Simulation summary

| compound | symmetry | system | functional | result |
|---|---|---|---|---|
| MgScTiCSn | Pmmm | uniaxial ε_[010] = +2.25%, ε_⊥ = 0 | r2SCAN meta-GGA | average nearest-neighbor distance ⟨d_NN⟩ 2.370 Å; shortest Ti nearest-neighbour distance 2.139 Å; distance from titanium to the furthest atom in its first coordination sphere 2.139 Å |
| In2Ga2S5Se | C2 | uniaxial ε_[100] = -4.5%, ε_⊥ = 0 | HSE06 hybrid DFT | average nearest-neighbor distance ⟨d_NN⟩ 2.436 Å; shortest In nearest-neighbour distance 2.476 Å; distance from indium to the furthest atom in its first coordination sphere 2.779 Å |